DFT results

Task: estimate the HSE06 hybrid DFT result for rock-salt silver bromide (#225).
Answer: band gap by HSE06 2.03 eV
Measurements on it find a band gap of 2.8 eV.

Task: estimate the HSE06 hybrid DFT result for Rb$_2$Li$_2$HfSe$_4$ (#21).
Answer: band gap by HSE06 3.52 eV

Task: estimate the HSE06 hybrid DFT result for TlCrSn$_2$Se$_6$ (#12).
Answer: band gap by HSE06 0.87 eV